First-principles data

Within HSE06, an As_P center (7-fold site) in Na6WP4 (#186) (1 in 16) is found to have a theoretical largest energy gap near the Fermi level of 1.849 eV and a theoretical occupied-unoccupied gap of 1.849 eV.
A 2D form of aurous iodide (#12) (4 layers) was studied in r2SCAN+D3(BJ) (remark: doubtful), where its harmonic mean of the directional hole effective masses equals 0.261 mₑ.
NiRh3Ag2Cu6 (#107) was studied in SevenNet-0 (machine-learned potential), where its polycrystalline shear wave velocity equals 2.076 km/s and its Debye temperature Θ_D from the average sound velocity equals 292.6 K.
CaZnSn (#186) was studied in r²SCAN, where its electronic density of states near the Fermi level (within about 0.2 eV) equals 0.087 states/eV per atom.
Within GGA-PBEsol, a Zr_Sr center in Sr2HfAlO6 (#225) (1 in 8) is found to have an electronic density of states near the Fermi level (within about 0.4 eV) of 0.468 states/eV per atom.
The (101) surface of W4Rh5Zn (P4/mmm) (5.4 Å film) was studied in r²SCAN, where its average nearest-neighbor distance equals 2.572 angstrom, its vertical distance between the film's topmost and bottommost nuclei equals 4.719 angstrom and its shortest nearest-neighbor distance equals 2.499 angstrom.
MgZrZnSn (#2) was studied in r²SCAN, where its bulk modulus B equals 86 GPa.
A (010)-oriented surface of AgInZrTe3 (#11) (4.1 Å film) was studied in GGA-PBEsol, where its ionization potential (IP) equals 5.37 eV.
Ag2MnCr2S6 (C2/m) was studied in PBEsol+DMFT, where its largest long-lived d-shell local moment in the paramagnetic state equals 3.258 Bohr magnetons and its instantaneous d-shell moment (maximum over sites) equals 3.467 Bohr magnetons.
The (110) surface of Hf5MoRu4 (P4/mmm) (4.5 Å film) was studied in r²SCAN, where its electronic density of states near the Fermi level (within about 0.2 eV) equals 0.684 states/eV per atom.
A (11-20)-oriented surface of WTi2VC4 (#160) (6.0 Å film) was studied in SOGGA, where its electronic density of states near the Fermi level (within about 0.2 eV) equals 0.495 states/eV per atom.
A (100)-oriented surface of BaPd2Ag4 (#139) (3.5 Å film) was studied in HSE06 (remark: doubtful: it includes the strain energy of another functional's geometry), where its surface formation energy equals 0.91 J m-2.
Within BLYP, a neutral H_i center in Y8Sn5Bi (#82) (28-atom cell, from the pure elements) (remark: doubtful: it includes the strain energy of another functional's geometry) is found to have a ΔE_f of -0.17 eV.
Within HSE06, a (11-20)-oriented surface of Li2MgZnN2 (#160) (3.5 Å film) is found to have a theoretical band gap of 1.66 eV.
A Pd_Co center (site 2 of 4) in Zr3Co8In (#156) (1 in 24) was studied in HSE06 (remark: doubtful: it includes the strain energy of another functional's geometry), where its substitution energy E_sub equals -0.99 eV.
Within r²SCAN, W3Ru (Pm-3n) is found to have an a-axis lattice constant of 4.980 angstrom.
A Tl_In center in Ti4InN2S (#187) (1 in 4) was studied in HSE06, where its substitution energy E_sub equals 0.48 eV.
Within PET-OMAD-S (machine-learned potential), Sr2Y2Au2SeS5 (#6) is found to have a polycrystalline shear wave velocity of 2.206 km/s and a Debye temperature Θ_D from the average sound velocity of 256.3 K.
A (10-10)-oriented surface of Au5CuSn6 (#162) (19.3 Å film) was studied in HSE06, where its theoretical band gap equals 0.00 eV.
Within rMS-RPBEl, a slab cut parallel to the (100) plane of Rh2CoSe6 (about 9 Å thick (on the ordered crystal's own axes), with S for the outermost Se) is found to have a work function Φ of 5.01 eV.
A neutral V_S center (next to 1 Au and 2 Sc) in BaScAuS3 (#11) (48-atom cell, from the pure elements) was studied in r²SCAN, where its ΔE_f equals 1.40 eV.
Hf2Zr4CN5 (#47) was studied in BEEF-vdW, where its electronic density of states near the Fermi level (within about 0.4 eV) equals 0.315 states/eV per atom.
CsVSe2 (#15) was studied in vdW-DF-cx, where its theoretical band gap equals 0.00 eV.
NaLi3Ca4Tl4Sn4 (#215) was studied in optB88-vdW (remark: doubtful: it includes the strain energy of another functional's geometry), where its ΔE_mix vs. F-43m NaCaTlSn and F-43m LiCaTlSn equals 1.644 meV atom⁻¹.
hafnium germanate (#141) was studied in GGA-PBEsol, where its Debye temperature Θ_D from the average sound velocity equals 508.2 K.
A Sb_Ge center (site 1 of 3) in MgLa2Ir3Ge4 (#21) (1 in 12) was studied in r²SCAN, where its electronic density of states near the Fermi level (within about 0.4 eV) equals 0.524 states/eV per atom.
In the lab, Sb2Se3 (orthorhombic, Pnma) shows a smallest direct gap of 1.17 eV (298 K). diantimony triselenide (#14) was studied in HSE06+D3(BJ), where its theoretical minimum direct band gap equals 1.413 eV.
Within HSE06, Ti4AgCu3Al4 (#38) is found to have an electronic density of states near the Fermi level (within about 0.4 eV) of 0.362 states/eV per atom, a spin polarization ratio near the Fermi energy of 1.39 % and a maximum atom-resolved spin moment of 1.297 Bohr magnetons.
A (100)-oriented surface of Mg2Cd2ZnS5 (#44) (6.0 Å film) was studied in r2SCAN+D3(BJ)-ATM, where its CBM depth below vacuum equals 3.59 eV.
Within HSE06, zirconium monogermanide (#62) (remark: doubtful: the average over energy may be far from the value at the Fermi level itself, and can even change the other way) is found to have an electronic density of states near the Fermi level (within about 0.4 eV) of 0.227 states/eV per atom.
A Sb_Ti center in A15 Ti3Ir (1 in 24) was studied in HSE06, where its substitution energy E_sub equals -0.55 eV.
Within LDA, a slab cut parallel to the (10-10) plane of BaRh2In (about 12 Å thick (on the ordered crystal's own axes), with Ir for the outermost Rh) is found to have an electronic density of states near the Fermi level (within about 0.2 eV) of 0.802 states/eV per atom.